LDA on r²SCAN+rVV10 geometries predicts that a free-standing HfO2 slab (parent phase: monoclinic P21/c, orientation: (011), cation layers: 6) (bare surfaces) (remark: not checked against measurements) has an E_surf (mean of both faces) of 1.83 J/m^2, an energy above the bulk monoclinic (P21/c) polymorph of 707.9 meV per cation and an absolute value of the vacuum-level discontinuity across the film of 0.00 eV.

PBEsol on r²SCAN+rVV10 geometries predicts that a free-standing (010) film of 6 cation layers cut from polar orthorhombic (Pca21) ZrO2 (polar axis c, with 1 × (O replaced by 2 F) on each face per 27 Å² cell) (remark: not checked against measurements) has an E_surf (mean of both faces, relative to the crystal and free HF and H2O at 0 K) of 0.32 J/m^2, a ΔE vs. bulk m-phase (P21/c) and free HF and H2O at 0 K of 142.0 meV per cation, a parent-crystal ΔE vs. bulk monoclinic (P21/c) of 52.3 meV per cation, a ΔE per O → 2 F exchange vs. the bare slab (HF in, H2O out, negative if favorable) of -2.322 eV and an absolute value of the vacuum-level discontinuity across the film of 0.00 eV.